Simulation summary

| Crystal | Space group | Case | Functional | Remark | Result |
|---|---|---|---|---|---|
| SiH3Br adsorbed on Si-terminated NbSi2(10-12) | - | - | detailed balance with unit sticking on r2SCAN+rVV10//rev-vdW-DF2 | the same calculation in rev-vdW-DF2 missed its lab check on binding energies | log₁₀ of the desorption rate coefficient in s⁻¹ at 200 °C 6.0; log₁₀ of the desorption rate coefficient in s⁻¹ at 300 °C 7.9; log₁₀ of the desorption rate coefficient in s⁻¹ at 400 °C 9.1 |
| CHC(O)CF(O)O on Cu(111) | - | - | optB88-vdW//rev-vdW-DF2 | the same calculation in rev-vdW-DF2 missed its lab check | E_f (vs. CH₄(g), H₂O(g), HF(g), H₂(g)) 6.64 eV |
| Nb_6 cluster adsorbed on Ru(0001) | - | lowest total energy among the structures sampled, no cluster-surface reaction | GGA-PBEsol | the same calculation in r2SCAN+rVV10 missed its lab check; a larger cell may hold a lower, longer shape; the program warned about an electronic state | E_b = (E_slab + n E_atom − E_cluster/slab)/n 7.52 eV |
| wurtzite AlN alloyed with Dy at 8.33% of the cation sites | - | unstressed, disorder represented by a single Al₄₄Dy₄N₄₈ quasirandom cell | HSE | - | ε_⊥^S (static, E ⊥ c) 8.37; κ_33 (static, fixed strain) 10.18 |
| zinc-blende GeSi | F-43m | Cr on Si's site, ordered model, neutral, 2 unpaired electrons | r²SCAN | - | Cr off-site displacement Δr 0.00 Å |
| gas-phase reaction PtCl2(PMe3)2 → PtCl2(PMe3) + PMe3 | - | - | a collision-limit estimate on ωB97M(2)//PBE0-D3(BJ) | not checked against measurements | upper-bound log10 k(p→∞) at 200 °C, with k in s⁻¹ -4.5; upper-bound log10 k(p→∞) at 300 °C, with k in s⁻¹ -0.3; upper-bound log10 k(p→∞) at 400 °C, with k in s⁻¹ 2.6 |
| a free-standing (010) film of 6 cation layers cut from polar orthorhombic (Pca21) Hf0.5Zr0.5O2 | - | polar axis c, Hf and Zr in alternate planes, with 2 × (O replaced by NH) on each face per 27 Å² cell | r2SCAN+rVV10 | not checked against measurements; sensitive to the arrangement of H; the k-mesh can miss a band edge | depth of the bulk conduction band minimum below the mean vacuum level of the two faces 1.64 eV |
| corundum (alumina) | - | Fe dopant on an Al site, charge -2, spin 3/2, about C3 symmetry, nucleus: O with 3 Al at 1.77 to 1.87 Å and 1 Fe at 2.02 Å, 2.02 Å from the atom with the most spin, mean of 3 alike | HSE | - | Fermi contact hyperfine coupling a_iso of ¹⁷O -6.79 MHz; anisotropic part b of the ¹⁷O hyperfine interaction (A∥ = a_iso + 2b) -1.47 MHz; C_Q(¹⁷O) 2.14 MHz; η_EFG 0.76; net unpaired spin inside the atomic Voronoi polyhedron 0.024 electrons; s-orbital spin population in the atom's PAW sphere 0.002 electrons |
| amorphous indium-gallium oxide (1:5 In:Ga) | - | Ga atom (neighbours O at 1.82, 1.84 and 1.86 Å; nearest metal Ga at 3.00 Å; 1.66 Å from the defect) with the most spin in its sphere at an O vacancy (charge +1; the missing O was bonded to 1 In and 2 Ga; nearest metals Ga at 1.7 Å, In at 1.9 Å, Ga at 2.3 Å, Ga at 3.2 Å and Ga at 3.4 Å) | LAK on r2SCAN geometries | not checked against measurements; a learned potential made the glass; the isotropic part lacks core polarization; this form is never the stable one in HSE06 | Fermi contact term of the ⁶⁹Ga nucleus 1470 MHz; principal hyperfine parameter A_ii(⁶⁹Ga), smallest by absolute value 1400 MHz; ⁶⁹Ga hyperfine principal value (intermediate in magnitude) 1404 MHz; gallium-69 principal hyperfine parameter A of largest magnitude 1606 MHz |
| silicon (Si) | No. 227 | Si knock-on, primary knock-on atom with 4 bonds to Si, given 24.8 eV of kinetic energy along [0.29 0 -1], 44° from head-on with a bonded neighbor, aimed 1.4 Å wide of the Si atom 4.3 Å ahead, one 144-atom simulation at 0 K | PBEsol on r2SCAN geometries | not checked against measurements | maximum potential energy along the trajectory relative to the perfect crystal 16.73 eV |
| MoO₂(NH)Br_ads + H_ads → MoO₂(NH)_ads + HBr_ads on Mo₂N(001) (β phase, Mo/N-terminated) | - | - | harmonic transition-state theory on RPBE//rev-vdW-DF2 | the program warned about an electronic state; only an estimate, as no saddle converged | log10 of the forward rate constant in s⁻¹ at 200 °C, per site at unit coverages -14.7; log10 of the forward rate constant in s⁻¹ at 300 °C, per site at unit coverages -9.5; log10 of the forward rate constant in s⁻¹ at 400 °C, per site at unit coverages -5.9 |
| amorphous Ta2O5 with 4.7 OH per nm² | - | tetrakis(dimethylamido)hafnium adsorbed on a full inhibitor layer of butylphosphonic acid (bound by BuPO3H2 + OH* → PC4H10O3* + H2O; 4.7 per nm²), 1.27 nm² cell | rev-vdW-DF2//r2SCAN+rVV10 | not checked against measurements; one patch of a glass that a learned potential made; the slab has a lower form | adsorption energy for molecular (undissociated) adsorption, negative if favourable -0.63 eV |
| fluorine adatom on the bare monoclinic HfO₂ (1̄11) facet | - | areal density of adsorbates: 0.76 nm⁻² | r2SCAN+rVV10 | not checked against measurements | adsorption energy E_ads (negative = exothermic) -3.22 eV; binding energy relative to ½ F₂ (negative = more stable than ½ F₂) -2.35 eV |
| TaSi2 | P6222 | Au on Ta's site | r²SCAN | not checked against measurements | solution energy of Au relative to bulk Au and bulk Ta 4.06 eV |
| pristine Ru(0001) compared to a-SiO₂ with a surface OH density of 4.1 per nm² | - | initial uptake of (1-ethyl-1,4-cyclohexadiene)(ethylbenzene)ruthenium after the inhibitor trimethoxy(propyl)silane (100 Pa; a full layer wherever it stays), precursor supplied at 10 Pa | transition-state theory on r2SCAN+rVV10 (no better than guessing on published processes) | this method missed its lab check on sticking probabilities; first steps on ideal surfaces, not a film's selectivity; one patch of a glass that a learned potential made; the limits are for a further step that takes 1 s or no time; the reference surface relaxed to a lower form; the slab has a lower form; this approach missed its lab check on selectivity; uptake on Ru(0001) is rough; uptake on SiO2 is rough | minimum log10 ratio of the uptake rate on Ru(0001) to that on SiO₂ at 150 °C -26.4; minimum log10 ratio of the uptake rate on Ru(0001) to that on SiO₂ at 250 °C -22.0; minimum log10 ratio of the uptake rate on Ru(0001) to that on SiO₂ at 350 °C -19.5; upper limit of the common logarithm of the uptake rate on Ru(0001) divided by that on SiO₂, 150 °C -22.1; upper limit of the common logarithm of the uptake rate on Ru(0001) divided by that on SiO₂, 250 °C -14.8; upper limit of the common logarithm of the uptake rate on Ru(0001) divided by that on SiO₂, 350 °C -10.8 |
| a-Ga₂O₃ | - | O atom (bonded to 3 Ga; 3.95 Å from the defect) (the higher in shift of 2 such) at an O vacancy holding one H (charge +1; as H on metal; the missing O was bonded to 4 Ga; nearest metals Ga at 1.8 Å, Ga at 2.1 Å, Ga at 2.2 Å, Ga at 2.3 Å and Ga at 3.4 Å) | r²SCAN | not checked against measurements; a learned potential made the glass; without the cell's charged background, about 0.2 eV higher per unit of positive charge; with the core hole its sign may differ | initial-state O 1s core-level binding energy shift relative to the O average in the defect-free film 0.60 eV; defect-induced initial-state shift in the O 1s binding energy of the same atom 0.33 eV |
| gaseous LaH(vinyl)2 | - | name: hydridodivinyllanthanum | ωB97M-V//ωB97X-D3(BJ) | - | contribution of hydrogen 1s atomic orbitals to the molecular orbital that loses an electron on vertical ionization 61 %; contribution of lanthanum 5d atomic orbitals to the molecular orbital that loses an electron on vertical ionization 20 %; contribution of carbon 2p atomic orbitals to the molecular orbital that loses an electron on vertical ionization 7 %; contribution of lanthanum 6s atomic orbitals to the molecular orbital that loses an electron on vertical ionization 5 %; RMS radius of the orbital vacated by vertical ionization 1.6 Å |
| gas-phase reaction Ru(CH2CHCH2)2(cod) → Ru(cyclo[CH2CH2CHCHCH2CHCHCH])(CH2CHCH2) + CH3CHCH2 | - | cod: 1,5-cyclooctadiene | transition-state theory on r2SCAN-D4//PBE0-D3(BJ) with Lindemann falloff | the same calculation in ωB97M-V missed its lab check on main-group rates | log10 of the first-order rate constant in s⁻¹ at 300 °C under 100 Pa of N₂ -8.4 |
| V_O defect in the interface region of a-ZrO₂ on a-Al₂O₃ | - | site with 1 Al and 2 Zr neighbors in amorphous Al₂O₃, 0.1 Å away from interface 1 | r²SCAN | one site in one model; a nearby site is lower; a lower state of another sort isn't counted; the same calculation in HSE06 missed its lab check | spacing of the (q/q−1) and (q+1/q) charge transition levels, U_eff = ε(q/q−1) − ε(q+1/q), at q = -1 0.59 eV |
| RhSi | Pnma | (111) surface, outer planes as cut: Si/Rh/Rh/Si at depths of 0.0/0.8/1.1/1.9 Å, axes: 5.6 × 3.1 × 6.4 Å | RPBE//rev-vdW-DF2 | not checked against measurements; the surface reconstructs far from this termination | specific surface energy 1.78 J m-2 |
| CF4 adsorbed on AlN(0001), with NH2 on three in four of the top Al atoms and NH3 on the rest | - | coverage 1.00 per nm², intact | rev-vdW-DF2//r2SCAN+rVV10 | not checked against measurements; the slab has an unscreened polarization field | adsorption energy E_ads (negative = exothermic) -0.15 eV |
| zinc-blende AlAs | F-43m | Sb on Al's site, with the pure elements as reservoirs | r2SCAN with HSE06 band edges | not checked against measurements | formation energy with the Fermi level at midgap 2.71 eV; thermodynamically stable charge state at E_F = E_VBM + E_g/2 1 e |
| Ca/Ti co-substituted wurtzite Al₀.₆₇Sc₀.₃₃N with cation-site fractions of 4.17% Ca and 4.17% Ti | - | fully relaxed, single Al₂₈Sc₁₆Ti₂Ca₂N₄₈ SQS, single domain | r2SCAN+rVV10 | this method missed its lab check | piezoelectric tensor component d33 27.4 pm/V; piezoelectric tensor component d31 -9.9 pm/V; piezoelectric tensor component d15 -2.6 pm/V; thin-film piezoelectric coefficient d33,f along c, substrate-clamped 13.55 pm/V |
| cleavage of the Ge–Si bond by aqueous F⁻ in the Ge(GeH₃)(SiH₃)(OH)-SiH₃ cluster model of SiGe | - | 1 M etchant, +3 explicit H2O, direct reaction, no adduct formed | r2SCAN-D4/SMD//B3LYP-D4 | this method missed its lab check | relative Gibbs energy of the pre-reactive complex (25 °C, separated reactants as zero) 21.0 kJ mol⁻¹; Gibbs energy with respect to the infinitely separated reactants of the intermediate with the bond cleaved and a new group attached to the centre at 25 °C 135.7 kJ mol⁻¹; Gibbs free energy of the second transition state (H transfer) relative to the separated reactants at 25 °C 124.9 kJ mol⁻¹; ΔG_PC relative to isolated reactants (T = 25 °C) 36.3 kJ mol⁻¹ |
| SiCl₂I₂_ad → SiClI₂_ad + Cl_ad on TiSi₂(021) (C49 phase, Si termination, axes b > c > a) | - | - | harmonic transition-state theory on optB88-vdW//rev-vdW-DF2 | the same calculation in rev-vdW-DF2 missed its lab check on barriers; the surface itself rearranges; an adsorbate has partly split; a lower path, on which other bonds change too, may exist | log10 of the reverse reaction rate per site in s⁻¹ at unit coverages and 300 °C -3.1 |
| β-ZrF₄(100) surface | - | reaction Zr(THF)* + THF(g) → Zr(THF)2* at a top Zr atom (originally bonded to 6 F), 1.54 nm^2 surface supercell | HSE06-D3(BJ)//r2SCAN+rVV10 | not checked against measurements | reaction energy of ligand uptake -0.81 eV |
| rutile SnO2 | P42/mnm | Ag on Sn's site, in the growth that favours it most, with chemical potentials relative to the elements of 0 eV for Ag and -3.41 eV for Sn | r2SCAN with HSE06 band edges | not checked against measurements | energy of formation for net charge +1 with the electron chemical potential at the VBM 2.56 eV; energy of formation for net charge 0 with the electron chemical potential at the VBM 3.76 eV; energy of formation for net charge -1 with the electron chemical potential at the VBM 5.58 eV; energy of formation for net charge -2 with the electron chemical potential at the VBM 8.80 eV; formation energy with the Fermi level at midgap 3.76 eV |
| hydroxylated ZrO₂(1̄11) in the monoclinic phase, with 4.5 bridging OH/nm² | - | reaction O-H* + Zr(NMe2)4 → O-Zr(NMe2)3* + HNMe2 (Zr(NMe2)4 = tetrakis(dimethylamido)zirconium) at a full inhibitor layer of acetic acid (bound by AcOH + OH* → C2H3O2* + H2O; 4.5 per nm²), less one molecule per cell,, simulation cell cross-section 1.33 nm² | ωB97M-V//r2SCAN+rVV10 | not checked against measurements; an unconfirmed saddle | apparent activation energy relative to the separated reactants -1.15 eV; ΔE‡ (from the adsorbed state) 0.08 eV; inhibitor-induced shift in transition-state energy (inhibited minus uninhibited surface, each at its best site) 1.56 eV |
| gaseous Ru(dmbd)(CO)2 | - | name: dicarbonyl(2,3-dimethylbutadiene)ruthenium | ωB97X-D3(BJ) | - | length of the shortest bond between central Ru and ligand C 1.901 Å; max. central atom-ligand distance d(Ru-C) 2.196 Å; C-Ru-C bond angle 97 deg; smallest C-Ru-dmbd angle 123 degrees; largest C-Ru-dmbd angle 124 degrees |
| amorphous InGaZnO₄ with a low mass density of 5.24 g cm⁻³ | - | Ga atom (neighbours O at 1.82, 1.84, 1.87 and 1.88 Å; nearest metal Ga at 3.08 Å; 4.75 Å from the defect) at an O vacancy (charge +1; the missing O was bonded to 1 Ga and 2 Zn; nearest metals Ga at 1.9 Å, Zn at 2.3 Å, Zn at 2.3 Å, Zn at 3.1 Å and In at 3.7 Å) | LAK on r2SCAN geometries | a learned potential made the glass; this form is never the stable one in HSE06 | s-orbital spin population in the atom's PAW sphere 0.006 electrons; p-electron spin moment of the atom within its PAW sphere 0.006 electrons; d spin density integrated over the atom's PAW sphere 0.001 electrons |
| amorphous In-Ga-Zn oxide (In:Ga:Zn = 4:2:3) | - | Ga atom (bonded to 4 O; 3.94 Å from the defect) at interstitial H (charge +1; as a hydroxyl; nearest metals Ga at 2.5 Å, In at 2.5 Å, In at 2.6 Å, Ga at 2.7 Å and In at 2.8 Å) | r²SCAN | not checked against measurements; a learned potential made the glass; without the cell's charged background, about 0.2 eV higher per unit of positive charge; with the core hole its sign may differ | initial-state Ga 1s core-level binding energy shift relative to the Ga average in the defect-free film -0.07 eV; defect-induced initial-state shift in the Ga 1s binding energy of the same atom -0.06 eV |
| Dy2O3 | Ia-3 | C on O's site | r²SCAN | the spin is unsure; 4f moments left out | local magnetic moment on the C atom in charge state +3, within its PAW sphere 0.36 Bohr magnetons; local magnetic moment on the C atom in charge state +2, within its PAW sphere 0.68 Bohr magnetons; local magnetic moment on the C atom in charge state 0, within its PAW sphere 0.78 Bohr magnetons; local magnetic moment on the C atom in charge state -1, within its PAW sphere 0.37 Bohr magnetons |